Computed values

Within HSE06 (partly with r2SCAN force constants) + T-matrix, a H_{O} center in rutile tin dioxide in P4₂/mnm (in the q = +1 charge state) (remark: not checked against measurements; the defect's scattering is probably a little low; a charged defect's resonance can depend on the cell's size) is found to have a lowest resonant phonon-scattering frequency (sharp or broad, from the scattering phase shifts) of 2.0 THz.